Calculated properties

Calculations on CrTi₅N₆ (C2/m, no. 12) with r²SCAN yield a slope of ln(magnetic moment) vs. ln(volume) of 0.67 and a bulk modulus under hydrostatic loading of 289 GPa.
With r²SCAN, we obtain for Mn₇InN₂ (P4/mmm, no. 123) a magnetic moment per atom of 0.26 μB per atom.
With r²SCAN, we obtain for KAg₃F₄ (Pm-3n, no. 223) an energy above hull (E_hull) of 66 meV per atom, a crystal binding energy relative to isolated atoms of 3.17 eV atom⁻¹ and a D_calc of 5.34 g/cm3.
With r²SCAN+rVV10, we obtain for Ca₆NiSb₂ (P-62m, no. 189) a magnetic moment per atom of 0.00 μB per atom.
With r²SCAN, we obtain for MgRh₂Zn₂Ga₂ (R-3m, no. 166) an interband ε2 at 0.5 eV of 69, an interband ε2 at 0.75 eV of 31, an interband ε2 at 1 eV of 18, an interband ε2 at 1.25 eV of 11, an interband ε2 at 1.5 eV of 10 and an interband ε2 at 2 eV of 13.
With r²SCAN, we obtain for face-centered cubic Pt a shear modulus of 50.3 GPa, a Young modulus of 142 GPa, a Poisson coefficient of 0.41, a D_calc of 21.2 g/cm3, a bulk modulus under hydrostatic loading of 272 GPa and an elastic anisotropy index Aᵁ of 0.06. In experiments on it, the shear modulus is 61.2 GPa (fcc), the Young's modulus is 165 GPa (fcc, 298 K, annealed), the Poisson's ratio is 0.39 (298 K, annealed), the density is 21.5 g/cm³ (native platinum) and the bulk modulus is 276 GPa (fcc, 298 K, annealed).
Calculations on Sr₆NiPt (P-31c, no. 163) with r²SCAN yield a mean atoms-in-molecules (AIM) basin volume for Sr of 35.0 Å³, a mean atoms-in-molecules (AIM) basin volume for Ni of 64.1 Å³ and a mean atoms-in-molecules (AIM) basin volume for Pt of 61.5 Å³.
With r²SCAN, we obtain for La₅Pd₅Pt₂ (C2/m, no. 12) a mean imaginary dielectric constant ε₂ due to interband transitions at wavelengths of 800 to 2500 nm of 30.
With r²SCAN, we obtain for CaCu2SiS4 (I-42m) a mean atoms-in-molecules (AIM) basin volume for Ca of 14.5 Å³, a mean atoms-in-molecules (AIM) basin volume for Cu of 14.6 Å³, a mean atoms-in-molecules (AIM) basin volume for Si of 5.7 Å³ and a mean atoms-in-molecules (AIM) basin volume for S of 26.8 Å³.
With r²SCAN, we obtain for C₁₂H₁₄N₂S₆ (P-1, no. 2) a r2SCAN gap without SOC of 0.97 eV.
Calculations on Rb2CdUTe4 (P2/m) with r²SCAN+rVV10 yield a degree of spin polarization of the current of 100 %.
Calculations on AuGaS₂ (Pc, no. 7) with r²SCAN shifted to the HSE06 gap yield a refractive index at 589 nm nearly parallel to a* of 2.80, an index of refraction along b at a wavelength of 589 nm of 2.85 and an index of refraction at 589 nm for light polarized 3° from the c-axis of 2.96.
Calculations on LaAg₆Zn₂ (P4/mmm, no. 123) with r²SCAN (remark: metallic, and in good metals electrons carry most of the heat) yield a bulk modulus divided by modulus of rigidity of 3.25, a longitudinal acoustic velocity of 3.68 km s⁻¹, a transverse sound velocity of 1.72 km s⁻¹, an average sound speed v_avg of 1.93 km s⁻¹, a Debye characteristic temperature of 215 K and an amorphous limit of the lattice thermal conductivity of 0.55 W/(m·K).
Calculations on Rb₂SiBrCl₅ (I4mm, no. 107) with r²SCAN+rVV10 yield an effective mass of electrons in the (001) plane of 0.57 m_e and a me*[001] of 0.49 m_e.
Calculations on Ca4PbSn (P4/mmm) with r²SCAN yield an energy above hull (E_hull) of 14 meV per atom, a crystal binding energy relative to isolated atoms of 3.13 eV atom⁻¹, a D_calc of 3.73 g/cm3 and a SOC-corrected formation energy of -0.737 eV atom⁻¹.
Calculations on WCo5Pt6 (Cmmm) with r²SCAN yield a Co–Pt nearest-neighbor distance of 2.65 Å and a W–Co nearest-neighbor distance of 2.68 Å.
With r²SCAN, we obtain for CaAc2Si2 (P4/mbm) a plasma energy ħω_p of 2.10 eV, a √⟨v_F²⟩ of 4.50 ×10⁵ m/s, an electrical resistivity times electron MFP of 52.3 ×10⁻¹⁶ Ω m², an ωp,min of 2.00 eV, a largest intraband plasma frequency of 2.15 eV and a best-axis ρλ of 51.5 ×10⁻¹⁶ Ω m².
Calculations on Cs₂Pb₂S₃ (P2₁/c, no. 14) with r²SCAN+rVV10 yield a principal component of the electric field gradient at the cesium site of 8.39 ×10²¹ V/m², a cesium electric field gradient (EFG) asymmetry parameter of 0.83, a magnitude of e²qQ/h at the Cs site of 0.696 MHz, a maximum cesium nuclear quadrupole resonance (NQR) frequency of 0.138 MHz, a principal component of the electric field gradient at the lead site of -24.8 ×10²¹ V/m² and a lead electric field gradient (EFG) asymmetry parameter of 0.31.
Calculations on Ba2In2Sn5 (P4/mmm) with r²SCAN yield a 450 nm reflectance of 64 %, a 550 nm reflectance of 66 %, a 633 nm reflectance of 72 % and a 650 nm reflectance of 73 %.
Calculations on Mg₂Pd₈Si (Immm, no. 71) with r²SCAN yield an unscreened intraband plasma energy of 4.45 eV, a lowest of the three principal unscreened plasma energies of 4.15 eV, a localized surface plasmon resonance quality factor −ε1/ε2 at 633 nm of 0.35, an opaque-surface solar absorptance α_sol of 37 %, a daylight transmission at 10 nm thickness of 25 % and a hyperbolic bandwidth of 0.00 eV.
With r²SCAN, we obtain for NaLu(CO₃)₂ (C2/c, no. 15) an energy separation ΔE to the next valence band of 0.00 eV.
With r²SCAN, we obtain for Ag₆GaAl (R-3, no. 148) a mean imaginary dielectric constant ε₂ due to interband transitions at wavelengths of 800 to 2500 nm of 55.
With r²SCAN, we obtain for MnRuZn₂ (I4/mmm, no. 139) a mean atoms-in-molecules (AIM) basin volume for Mn of 11.4 Å³, a mean atoms-in-molecules (AIM) basin volume for Ru of 18.0 Å³ and a mean atoms-in-molecules (AIM) basin volume for Zn of 12.6 Å³.
Calculations on Hf₂Pd₃ (Cmcm, no. 63) with r²SCAN yield a mean imaginary dielectric constant ε₂ due to interband transitions at wavelengths of 800 to 2500 nm of 28.
With r²SCAN+rVV10, we obtain for Y₅Mn₂Te₂ (Cmcm, no. 63) a principal component of the electric field gradient at the tellurium site of 7.32 ×10²¹ V/m² and a tellurium electric field gradient (EFG) asymmetry parameter of 0.68.
Calculations on Na₂Nb₄O₁₁ (R-3c, no. 167) with r²SCAN yield a mean atoms-in-molecules (AIM) basin volume for Na of 9.3 Å³, a mean atoms-in-molecules (AIM) basin volume for Nb of 8.8 Å³ and a mean atoms-in-molecules (AIM) basin volume for O of 13.8 Å³.
With r²SCAN+rVV10, we obtain for PbHgNpBr₆ (P-31c, no. 163) an energy above hull (E_hull) of 154 meV per atom, a crystal binding energy relative to isolated atoms of 3.14 eV atom⁻¹, a D_calc of 5.31 g/cm3 and a SOC-corrected formation energy of -1.129 eV atom⁻¹.
With HSE, we obtain for KLiHfCl6 (P-31c) a theoretical Eg^dir of 5.78 eV, a theoretical band gap in the presence of spin-orbit coupling of 5.66 eV and a theoretical SOC-corrected minimum direct gap of 5.69 eV.
With r²SCAN, we obtain for La₃Ru₄Ga₄ (I-43m, no. 217) (remark: metallic, and in good metals electrons carry most of the heat) a bulk modulus divided by modulus of rigidity of 2.82, a longitudinal acoustic velocity of 4.50 km s⁻¹, a transverse sound velocity of 2.21 km s⁻¹, an average sound speed v_avg of 2.48 km s⁻¹, a Debye characteristic temperature of 269 K and an amorphous limit of the lattice thermal conductivity of 0.66 W/(m·K).
With r²SCAN+rVV10, we obtain for Cu3SeI (P1) an occupation n_3d per Cu atom of 9.8, a VBM-referenced center of mass of the occupied Cu 3d partial DOS of -2.90 eV, an occupation n_4p per Se atom of 4.8, a VBM-referenced center of mass of the occupied Se 4p partial DOS of -4.50 eV, an occupation n_5p per I atom of 5.4 and a VBM-referenced center of mass of the occupied I 5p partial DOS of -3.73 eV.
With r²SCAN shifted to the HSE06 gap, we obtain for RbBeCrS₃ (Cmcm, no. 63) a refractive index in the long-wavelength limit of 2.36, a high-frequency dielectric constant of 5.56, a n at 589 nm of 2.61, a long-wavelength Δn of 0.236, a birefringence (λ = 589 nm) of 0.471 and an optical absorption edge at 1 μm⁻¹ (direct transitions only) of 2.44 eV.
With r²SCAN, we obtain for Mg2CoNiGe2 (Ibam) a plasma energy ħω_p of 3.57 eV, a √⟨v_F²⟩ of 4.27 ×10⁵ m/s, an electrical resistivity times electron MFP of 17.5 ×10⁻¹⁶ Ω m², an ωp,min of 3.50 eV, a largest intraband plasma frequency of 3.64 eV and a best-axis ρλ of 16.9 ×10⁻¹⁶ Ω m².